- Ni2PtS6 (C2/m, no. 12): r²SCAN and r²SCAN+rVV10 ε_∞ 18.0, lattice contribution to the permittivity ε_latt 1.08, index of refraction 4.25, n_max − n_min 1.568, optical reflectivity at photon energies below E_g 0.383, α_el 33.0 Å³ per formula unit
- Pd(AsF6)2 (P-1): r²SCAN and r²SCAN+rVV10 ε_∞ 2.43, lattice contribution to the permittivity ε_latt 1.75, index of refraction 1.56, n_max − n_min 0.136, optical reflectivity at photon energies below E_g 0.048, α_el 14.7 Å³ per formula unit
- AgGa2AsSe2 (I-4m2, no. 119): HSE06 ε_∞ 8.10, index of refraction 2.85, n_max − n_min 0.036, optical reflectivity at photon energies below E_g 0.230, α_el 24.0 Å³ per formula unit
- BaGe7P12 (R-3, no. 148): r2SCAN ε_∞ 11.4, lattice contribution to the permittivity ε_latt 4.59, index of refraction 3.37, n_max − n_min 0.257, optical reflectivity at photon energies below E_g 0.294, α_el 80.9 Å³ per formula unit
- monoclinic calcium pyroniobate: r2SCAN ε_∞ 4.47, lattice contribution to the permittivity ε_latt 31.5, index of refraction 2.11, n_max − n_min 0.119, optical reflectivity at photon energies below E_g 0.128, α_el 17.9 Å³ per formula unit [experiment: refractive index = 2.16 (single crystal, middle principal value)]
- Ba3Sc4O9 (R-3, no. 148): HSE06 ε_∞ 4.04, index of refraction 2.01, n_max − n_min 0.042, optical reflectivity at photon energies below E_g 0.113, α_el 27.7 Å³ per formula unit
- MnGaMoO6 (P42nm, no. 102): HSE06 ε_∞ 7.48, index of refraction 2.74, n_max − n_min 0.293, optical reflectivity at photon energies below E_g 0.216, α_el 14.9 Å³ per formula unit
- K2Fe(SO4)2·2H2O (P-1, no. 2): HSE06 ε_∞ 2.36, index of refraction 1.54, n_max − n_min 0.050, optical reflectivity at photon energies below E_g 0.045, α_el 16.5 Å³ per formula unit
- LaCuMnSe3 (P21/m): r²SCAN and HSE06 ε_∞ 7.83, lattice contribution to the permittivity ε_latt 12.2, index of refraction 2.80, n_max − n_min 0.164, optical reflectivity at photon energies below E_g 0.224, α_el 22.7 Å³ per formula unit
- MgAl2TeO6 (C2/c, no. 15): r2SCAN ε_∞ 3.66, lattice contribution to the permittivity ε_latt 8.19, index of refraction 1.91, n_max − n_min 0.081, optical reflectivity at photon energies below E_g 0.098, α_el 12.9 Å³ per formula unit
- SrAl2Sb2O7 (R32, no. 155): HSE06 ε_∞ 3.19, index of refraction 1.79, n_max − n_min 0.130, optical reflectivity at photon energies below E_g 0.080, α_el 19.5 Å³ per formula unit
- ErZnAsO (P4/nmm, no. 129): HSE06 ε_∞ 8.58, index of refraction 2.93, n_max − n_min 0.432, optical reflectivity at photon energies below E_g 0.241, α_el 11.5 Å³ per formula unit
- CuZnGaSe3 (Cm): r2SCAN ε_∞ 8.58, lattice contribution to the permittivity ε_latt 2.71, index of refraction 2.93, n_max − n_min 0.039, optical reflectivity at photon energies below E_g 0.241, α_el 22.7 Å³ per formula unit
- InAlP2S8 (P222, no. 16): HSE06 ε_∞ 3.76, index of refraction 1.94, n_max − n_min 0.122, optical reflectivity at photon energies below E_g 0.102, α_el 37.1 Å³ per formula unit
- trititanium pentaoxide (P2/c, no. 13): r²SCAN+U and PBEsol+U ε_∞ 5.77, lattice contribution to the permittivity ε_latt 14.4, index of refraction 2.40, n_max − n_min 0.067, optical reflectivity at photon energies below E_g 0.170, α_el 12.8 Å³ per formula unit [experiment: Ti3O5 (C2/m): refractive index = 2.19 (at 589 nm, least principal value)]
- Ca3Cr2O8 (C2): HSE06 ε_∞ 3.82, index of refraction 1.96, n_max − n_min 0.026, optical reflectivity at photon energies below E_g 0.104, α_el 18.8 Å³ per formula unit
- Fe2ScTiO6 (R3, no. 146): HSE06 ε_∞ 5.43, index of refraction 2.33, n_max − n_min 0.059, optical reflectivity at photon energies below E_g 0.160, α_el 15.3 Å³ per formula unit
- GaRhO3 (R-3, no. 148): r2SCAN ε_∞ 6.70, lattice contribution to the permittivity ε_latt 6.67, index of refraction 2.59, n_max − n_min 0.034, optical reflectivity at photon energies below E_g 0.196, α_el 7.97 Å³ per formula unit
- CuRuF6 (P-1, no. 2): PBEsol+U ε_∞ 3.25, lattice contribution to the permittivity ε_latt 3.09, index of refraction 1.80, n_max − n_min 0.157, optical reflectivity at photon energies below E_g 0.082, α_el 10.3 Å³ per formula unit
- silver potassium carbonate (Pcca, no. 54): HSE06 ε_∞ 3.05, index of refraction 1.75, n_max − n_min 0.026, optical reflectivity at photon energies below E_g 0.074, α_el 8.33 Å³ per formula unit
- Ba2LaBiO6 (R-3): HSE06 ε_∞ 4.17, index of refraction 2.04, n_max − n_min 0.030, optical reflectivity at photon energies below E_g 0.117, α_el 20.9 Å³ per formula unit
- NaCrSe2 (R-3m, no. 166): HSE06 ε_∞ 7.49, index of refraction 2.74, n_max − n_min 0.671, optical reflectivity at photon energies below E_g 0.216, α_el 13.5 Å³ per formula unit
- MnF5 (Pnma, no. 62): HSE06 ε_∞ 2.79, index of refraction 1.67, n_max − n_min 0.121, optical reflectivity at photon energies below E_g 0.063, α_el 6.92 Å³ per formula unit
- Zn2TeS (P-4m2): HSE06 ε_∞ 6.30, index of refraction 2.51, n_max − n_min 0.007, optical reflectivity at photon energies below E_g 0.185, α_el 14.5 Å³ per formula unit